1. β-Ga2O3, As(O), ground-state structure at each charge state q: DFT (r2SCAN) (remark: not checked against measurements) minimum principal component of the elastic dipole tensor, charge state -1, Fermi level at the valence band maximum (positive for expansion) 17.5 eV, median eigenvalue of P_ij for q = -1 and E_F = E_v (positive = lattice expansion) 19.0 eV, largest elastic dipole eigenvalue at charge -1, Fermi energy at the valence-band maximum (positive if the lattice expands) 30.4 eV
2. Dy2O3 [Ia-3], Si(O): DFT (r2SCAN) number of singly occupied orbitals in the -2 charge state 0.0